First-principles data

Li<sub>4</sub>CrF<sub>7</sub> (F-43m, cubic) by PBE+U → largest on-site spin moment 2.920 Bohr magnetons
CdNiO<sub>2</sub> (R-3m, rhombohedral), under biaxial strain of -1.2% in the (0001) plane by LDA (VWN)+U → largest on-site spin moment 1.752 Bohr magnetons
K<sub>4</sub>CrPtF<sub>12</sub> (R-3m, rhombohedral) by HSE06 hybrid DFT → largest on-site spin moment 1.729 Bohr magnetons
MgNiTi<sub>2</sub>O<sub>6</sub> (R3, rhombohedral), under 7.5 GPa pressure by revPBE → largest on-site spin moment 1.493 Bohr magnetons
CoGa<sub>2</sub>O<sub>4</sub> (Fd-3m, cubic), uniaxial strain ∥ [110]: +1% by revPBE → largest on-site spin moment 2.617 Bohr magnetons
BaInCrO<sub>4</sub> (P-6, hexagonal) by PBE+U → largest on-site spin moment 2.980 Bohr magnetons
NaCrO<sub>2</sub> (C2/m, monoclinic) by PBE+U → largest on-site spin moment 2.796 Bohr magnetons
BaFe<sub>2</sub>O<sub>4</sub> (P6<sub>3</sub>22, hexagonal) by DFT (PBE) → largest on-site spin moment 3.625 Bohr magnetons; vs measured: BaFe2O4 (Cmc21): ordered moment 4.58 μB (for Fe)
La<sub>2</sub>FeAlO<sub>6</sub> (C2/m, monoclinic) by r2SCAN meta-GGA → largest on-site spin moment 4.104 Bohr magnetons
Fe2GaO4 (Imma), +1% biaxial strain in the (100) plane by DFT (PBEsol) → largest on-site spin moment 3.589 Bohr magnetons, elastic strain energy 1.806 meV atom⁻¹, average of the two in-plane principal stresses (tension taken as positive) 3.097 GPa
double perovskite Y<sub>2</sub>CoMnO<sub>6</sub> by r2SCAN meta-GGA → largest on-site spin moment 3.020 Bohr magnetons
Mn4Se3Te (Pmm2), -1.2% uniaxial strain along [100] by DFT-LDA → largest on-site spin moment 3.874 Bohr magnetons